compound & space group & method & result \\
\hline
BaPtIn2 & Cmcm & PBEsol + SOC & plasma frequency ω$_p$ 3.6 eV; r.m.s. band velocity at the Fermi level 0.57 ×10⁶ m/s; electron–phonon coupling-weighted log-average phonon energy ħω_log 8.7 meV; λ-weighted rms phonon frequency √⟨ω²⟩ 10 meV; Eliashberg function moment 2∫ω α²F(ω) dω 36 meV²; median phonon energy weighted by α²F(ω)/ω 8.9 meV \\
kagome Fe3Sn2 & R-3m & PBEsol & majority-spin plasma energy 2.4 eV; majority-spin density of states at the Fermi level 0.35 per eV per atom; majority-spin electron–phonon coupling constant λ 0.33; spin-resolved λ$_{tr}$ for the majority channel 0.34; spin-resolved plasma frequency (minority channel) 1.1 eV; density of states at the Fermi energy in the minority spin channel 0.18 per eV per atom \\